Calculated properties

The Be_In-Si_In complex in zincblende InP (F-43m) (charge 0, Cs symmetry, local vibrational mode: the highest of 12 found about its light atoms) was studied in HSE06 at r2SCAN's lattice (remark: further local modes may be missing; the cell may be too small), where its harmonic wavenumber (64-site cell, one k-point) equals 479 cm-1.
Within r2SCAN with semicore states, an O atom (bonded to 3 In at 2.10 to 2.16 Å) in amorphous 3:1:1 indium-gallium-zinc oxide (non-defective cell, melt-quench realization 8) (remark: such values missed their lab check; a learned potential made the glass) is found to have a quadrupole coupling C_Q of ¹⁷O of 4.79 MHz.
Within r2SCAN+rVV10, the band of the Si-Cl stretch of Cl bonded to Si (mixed with the motion of the slab's own bonds; one mode per cell) at the reacting site after the step BCl3(g) → BCl2* + Cl* (at two bonded surface atoms (bare Si and bare Si)) on otherwise H-covered Si(110) (1.3 nm² cell) (remark: not checked against measurements; the product may have lower forms) is found to have an infrared intensity (per cell, field normal to the surface) of 8.0 km/mol.
A Ga atom (bonded to 5 O at 1.91 to 2.09 Å) in amorphous In-Ga-Zn oxide (In:Ga:Zn = 4:1:1) (defect-free, quenched sample 5) was studied in LAK on r2SCAN geometries (remark: such values missed their lab check; a learned potential made the glass), where its quadrupole coupling C_Q of ⁷¹Ga equals -13.3 MHz.
the surface reaction SiF2N(CH3)2* → N(CH3)2* + SiF2* on tetragonal MoSi2(110) (Mo/Si termination) was studied in rev-vdW-DF2 (remark: not checked against measurements), where its reaction energy (each species adsorbed separately) equals 0.64 eV.
Within r2SCAN+rVV10, the removal of one surface atom as Ag(g) on Ag(111) slab, initially bare, with S surface coverage of 4.6 atoms per square nanometre (0.86 nm^2 surface supercell) (remark: not checked against measurements; a rebuilt layer, which a real surface needn't reach; an upper bound) is found to have a removal energy (at the easiest site found, with any ligands taken from the surface) of 3.29 eV.
Within LAK ΔSCF on r2SCAN geometries, an In atom (with a share of the trapped electrons; neighbours O at 2.12, 2.19, 2.25 and 2.57 Å; nearest metal In at 2.81 Å; 5.16 Å from the defect) at interstitial H (charge -1; as a hydroxyl; nearest metals Ga at 2.4 Å, In at 2.6 Å, Ga at 2.8 Å, In at 3.0 Å and In at 3.1 Å) in amorphous indium gallium oxide with an atomic In:Ga ratio of 2:1 (remark: not checked against measurements; a learned potential made the glass; metals trap two of the electrons, and in HSE06 such forms are almost never as stable as charge +1; without the cell's charged background, about 0.2 eV higher per unit of positive charge) is found to have a core-level In 3d binding-energy shift (relative to its element's mean in the defect-free film) of -0.50 eV.
An ordered monolayer of the carboxylic acid C8H8O2 (R-COOH → RCOO* + H*, R = benzyl, H* on a surface anion) on bare rutile SnO2(110) was studied in rev-vdW-DF2 (remark: this kind of calculation missed its lab check; sensitive to the slab's thickness; at one density or more, not every molecule is bonded to the surface; at one density or more, protons moved, so the layer isn't quite the equation's product), where its packing density with the lowest energy per molecule (out of 2.33, 3.11 and 4.66) equals 2.33 molecules/nm².
An O atom (of a hydroxyl; neighbours Zn at 1.94 Å (which has 5 O), Zn at 1.97 Å (5 O); H at 0.966 Å; 0.97 Å from the defect) at interstitial H (charge -1; as a hydroxyl; nearest metals Zn at 2.3 Å, Zn at 2.4 Å, Ga at 2.7 Å, Zn at 2.9 Å and Ga at 3.0 Å) in amorphous In-Ga-Zn oxide (In:Ga:Zn = 2:1:3) was studied in r2SCAN meta-GGA (remark: not checked against measurements; a learned potential made the glass; it may ionize in a larger cell; metals trap two of the electrons, and in HSE06 such forms are almost never as stable as charge +1; without the cell's charged background, about 0.2 eV higher per unit of positive charge; with the core hole its sign may differ), where its initial-state O 1s binding-energy shift (relative to its element's mean in the defect-free film) equals -0.18 eV and its initial-state O 1s binding-energy shift (relative to the same atom without the defect) equals -0.34 eV.
An ordered monolayer of the carboxylic acid C19H38O2 (R-COOH → RCOO* + H*, R = octadecyl, H* on a surface anion) on unmodified RuO2 (110) surface (coverage 3.4 molecules nm⁻², 2 per surface cell) was studied in BEEF-vdW on rev-vdW-DF2 geometries (remark: not checked against measurements; r2SCAN+rVV10's magnetism here may be an artefact; without spin, though the layer may be magnetic), where its reaction energy per molecule (from the uncoated surface and the gas, negative if favourable) equals -3.12 eV.
Within TASK on r2SCAN+rVV10 geometries, 2H-WSe2 (P63/mmc) with Cl on 2.08% of the Se sites (6.7×10²⁰ cm⁻³) (bulk layered crystal, periodic array of neutral dopants, at the undoped r2SCAN+rVV10 lattice, no spin-orbit coupling) (remark: not checked against measurements) is found to have a number of free electrons per dopant of 1.
Within r2SCAN + T-matrix and Boltzmann transport, a vacant O lattice site in rhombohedral GaInZnO4 (R3m) (1×10^20 uncharged defects per cm³ at oxygen positions with 1 Ga and 3 In in the first shell, ordered lattice) (remark: this method missed its lab check; the real, disordered material conducts heat much less well; a lower structure may have been missed; this charge state may not be the stable one) is found to have a mean phonon-defect scattering rate (0.5 THz) of 0.093 ns⁻¹, a mean phonon-defect scattering rate (1 THz) of 1.7 ns⁻¹ and a mean phonon-defect scattering rate (1.5 THz) of 12 ns⁻¹.
Within r2SCAN+rVV10, the etch step (*O)SiF3 + HF(g) → *OH + SiF4(g) (HF breaking the last Si-O back bond, with a neighbouring group of the surface as the proton's relay; once the site has reacted with 2 HF) on amorphous SiO2 with 1.4 free OH per nm² (at the Si that starts bonded to F at 1.56, F at 1.57, F at 1.58 and O at 1.59 Å, whose 1.59 Å bond breaks, 1.45 nm² cell) (remark: one patch of a glass that a learned potential made; one site of one small amorphous model; the surface is metastable, as it has a lower form) is found to have a highest occupied level of the slab (before the step, relative to vacuum) of -7.97 eV, a lowest unoccupied level of the slab (before the step, relative to vacuum) of -2.32 eV, a highest occupied level of the slab (after the step, with any gaseous product gone, relative to vacuum) of -7.47 eV and a lowest unoccupied level of the slab (after the step, with any gaseous product gone, relative to vacuum) of -1.81 eV.
Within RPBE, a Ga adatom on Mo(110) (remark: the same calculation in r2SCAN+rVV10 missed its lab check on metal adatoms) is found to have an adsorption energy from the free atom (negative if bound) of -3.019 eV.
Within HSE06 ΔSCF on r2SCAN+rVV10 geometries, a C atom (bonded to 3 H and B; one of 2 alike) of intact adsorbed BMe3 on hydroxylated monoclinic HfO2(-111), with 2.3 terminal OH and 2.3 bridging OH per nm² (coverage 0.76 per nm²) (remark: not checked against measurements) is found to have a core-level C 1s binding-energy shift (relative to C bonded to 3 H and B in gaseous BMe3) of -1.97 eV.
Within HSE06 ΔSCF on r2SCAN geometries, a Zn atom (with a share of the trapped electrons; neighbours O at 1.91, 1.95 and 2.02 Å; nearest metal In at 2.60 Å; 2.06 Å from the defect) at an O vacancy with one H 3.1 Å away (charge -1; as H on metal; the missing O was bonded to 2 Ga and 1 Zn; the metals nearest to the vacant site are In at 1.8 Å, Zn at 2.1 Å, Ga at 2.7 Å, In at 3.0 Å and Ga at 3.1 Å) in amorphous 1:1:2 indium-gallium-zinc oxide (remark: not checked against measurements; a learned potential made the glass; it may ionize in a larger cell; metals trap two of the electrons, and in HSE06 such forms are almost never as stable as charge +1; without the cell's charged background, about 0.2 eV higher per unit of positive charge) is found to have a core-level Zn 2p binding-energy shift (relative to its element's mean in the defect-free film) of -0.46 eV.
Na/F co-doped SrHfO3 perovskite (1 Na replacing Sr and 1 F replacing O per 8 f.u.) (Pm-symmetry configuration, lowest in energy of those found, stress σ = 0, pseudocubic directions with c ≥ b ≥ a) was studied in r2SCAN+rVV10 (remark: this method missed its lab check; its force constants are noisier than usual), where its soft-mode frequency along a equals 196 cm-1, its soft-mode frequency along b equals 136 cm-1, its soft-mode frequency along c equals 232 cm-1, its soft-mode share of the ionic permittivity along a equals 0.10, its soft-mode share of the ionic permittivity along b equals 0.16 and its soft-mode share of the ionic permittivity along c equals 0.10.
The etch step *NH2 + *NH → *N + NH3(g) (NH3 forming from NH2 and a neighbouring NH; once the site has reacted with 3 HBr) on β-Si3N4(0001) (clean surface) (supercell cross-section 1.50 nm²) was studied in r2SCAN+rVV10 (remark: not checked against measurements; the surface is metastable, as it has a lower form), where its desorption energy of the gaseous product equals 2.11 eV.
The W_Hf-Y_Hf complex in ordered Hf0.5Zr0.5O2 (Pc) (polar orthorhombic phase, Hf and Zr in alternate (001) planes, charge -1, spin 1, about C1 symmetry, nucleus: Hf with 7 O at 2.05 to 2.25 Å, 3.53 Å from the atom with the most spin) was studied in DD-PBE0 on HSE06 geometries (remark: hardly checked against measurements for such a metal; the isotropic part lacks core polarization), where its isotropic ¹⁷⁷Hf hyperfine coupling a equals 4.45 MHz and its axial ¹⁷⁷Hf hyperfine coupling b (A∥ = a + 2b) equals 0.29 MHz.
interstitial C near the SiO2/4H-SiC interfaces on both polar faces (6.1 Å into the 4H-SiC from interface 2 (4H-SiC C face (000-1) against SiO2), q=+2 bonding 1 C + 2 Si, q=-2 bonding 4 Si) was studied in r2SCAN meta-GGA (remark: one site in one model; a lower state of another sort isn't counted; the defect moves or rebonds away from this site; its depth differs with its charge; the same calculation in HSE06 missed its lab check), where its effective correlation energy U (charge -1) equals 0.03 eV.
Within PBEsol on HSE06 geometries, the point defect Cr_Ti in antiferrodistortive TiSrO3 (charge -1, spin 3/2, about C1 symmetry, nucleus: Ti with 6 O at 1.86 to 2.05 Å, 3.84 Å from the atom with the most spin, mean of 3 alike) (remark: hardly checked against measurements for such a metal; some of the distortion may be the host's own; its structure isn't quite that of the measured centre) is found to have an isotropic ⁴⁷Ti hyperfine coupling a of 1.27 MHz and an axial ⁴⁷Ti hyperfine coupling b (A∥ = a + 2b) of -0.07 MHz.
Within r2SCAN+rVV10, a single Mn adatom on bare C54-TiSi2(001) (without surface reaction) (remark: this method missed its lab check; rests on an intact structure that is metastable against reacting with the surface; the thin slab distorts; the surface is metastable, as it has a lower form) is found to have a binding energy against the free atom (positive if bound) of 2.49 eV.
The Sn_Ga-V_Ga complex in wurtzite GaN (P6_3mc) (charge 0, spin 1, about Cs symmetry, nucleus: Ga with 4 N at 1.92 to 1.95 Å, 1.93 Å from the atom with the most spin, mean of 2 alike) was studied in DD-PBE0 on HSE06 geometries (remark: the isotropic part lacks core polarization), where its isotropic ⁶⁹Ga hyperfine coupling a equals -47.0 MHz and its axial ⁶⁹Ga hyperfine coupling b (A∥ = a + 2b) equals 1.66 MHz.
an O vacancy with added NH near the interface of Al2SiO5 on GaN(0001) (GaN(0001)/a-Al2SiO5, Ga face, interface 1, distance 0.8 Å into a-Al2SiO5) was studied in r2SCAN meta-GGA (remark: one site in one model; shallow levels aren't counted), where its stable charge with the Fermi level at the VBM of GaN equals 2 e and its stable charge with the Fermi level at the CBM of GaN equals 0.00 e.
a regular O atom (as a self-trapping site) near the interface of amorphous HfO2 on amorphous SiO2 (1.1 Å deep in the a-HfO2 layer measured from interface 1, bonded to 2 Hf) was studied in HISS (remark: one site in one model; a metastable level in HSE06; the glass itself may hold the carrier; the same calculation in HSE06 missed its lab check), where its transition level above valence band of amorphous HfO2 (+2/+1) equals 0.96 eV and its transition level above valence band of amorphous HfO2 (+1/0) equals 0.60 eV.
The point defect Pt_Zr in monoclinic ZrO2 (charge +1, spin 1/2, about C1 symmetry, nucleus: Zr with 7 O at 2.04 to 2.34 Å, 2.34 Å from the atom with the most spin) was studied in HSE06 hybrid DFT (remark: hardly checked against measurements for such a metal; the isotropic part lacks core polarization), where its axial ⁹¹Zr hyperfine coupling b (A∥ = a + 2b) equals 0.32 MHz.
The point defect Cr_Y in yttrium aluminum garnet (Al5Y3O12) was studied in HSE06 hybrid DFT (remark: this method missed its lab check on levels), where its emission width at 300 K (hole capture at charge -1) equals 0.78 eV.
Within RPBE on r2SCAN geometries, Ag migration by the vacancy mechanism in AuAl2 (Fm-3m) (on Al's site, paired with a vacancy of Al) (remark: not checked against measurements) is found to have a solute-vacancy binding energy (positive if they attract) of 0.08 eV.
Within r2SCAN+rVV10, the reaction 1/2 O2(g) → O(surface) on O/H-Ge(111) (one H atop every surface Ge, 2.4 O per nm²) (1.25 nm^2 surface supercell) (remark: this method missed its lab check on metals) is found to have a mean reaction energy (from zero up to this coverage) of -2.57 eV and a mean reaction energy (from 1.6 per nm² up to this coverage) of -2.61 eV.
the TS of the protolysis TaH2(CH3O)3(g) + H2(g) → TaH3(CH3O)2(g) + CH3OH(g) (S = 0 pathway) was studied in ωB97X-D3(BJ), where its Ta-O distance (breaking bond) equals 2.14 Å, its Ta-O Mayer bond order (breaking bond) equals 0.52, its H-H distance (breaking bond) equals 1.02 Å, its H-H Mayer bond order (breaking bond) equals 0.41, its Ta-H distance (forming bond) equals 1.96 Å and its Ta-H Mayer bond order (forming bond) equals 0.53.
H3PO4-mediated Si–N bond cleavage in the SiF3-NHSiF3 cluster model of SiN_x in water (associative pathway, 3 additional explicit waters, etchant concentration 1 mol/L) was studied in ωB97M-V/SMD//B3LYP-D4 (remark: this method missed its lab check), where its Gibbs energy of the third intermediate relative to the separated reactants (adduct, 25 °C) equals -15.1 kJ/mol, its Gibbs energy of the fourth transition state relative to the separated reactants (Si-N breaks and H transfer, 25 °C) equals 0.6 kJ/mol and its Gibbs energy of the product complex relative to the separated reactants (25 °C) equals -15.2 kJ/mol.
the aqueous cleavage of the Si-O bond of Si(OH)2F-OSiH3 (a cluster model of SiO2) by HF with H3PO4 (3 further explicit waters, etchant at 1 mol/L, its parts already together, associative path) was studied in LC-ωPBE-D3(BJ)/SMD//B3LYP-D4 (remark: this method missed its lab check), where its Gibbs energy of the product complex relative to the separated reactants (25 °C) equals 19.8 kJ/mol.